With r2SCAN+rVV10 shifted to the HSE06 gap, we obtain for Cs3BiCl6 (space group C2/c) a n at 589 nm along the indicatrix axis 7° from the crystallographic c axis of 1.83, a n (E ∥ b, λ = 589 nm) of 1.83 and a principal refractive index at 589 nm (axis close to the bc-plane normal) of 1.84. Experimentally, it has a refractive index of 1.734 (at 589 nm, least principal value). Calculations on TaNb₂W (space group #216) with r2SCAN (remark: metallic, and in good metals electrons carry most of the heat) yield a bulk/shear modulus ratio of 4.19, a longitudinal sound velocity v_L of 4.64 km s⁻¹, a transverse acoustic velocity of 1.97 km s⁻¹, a v_m of 2.23 km s⁻¹, a Θ_D of 257 K and a lower limit of lattice thermal conductivity of 0.71 W/mK. With r2SCAN, we obtain for LaIrGe₃ (space group #107) an imaginary part of the interband dielectric function at 3 eV of 17 and an imaginary part of the interband dielectric function at 5 eV of 11. With r2SCAN, we obtain for UTeF (space group #187) a ΔH_f of -2.45 eV per atom.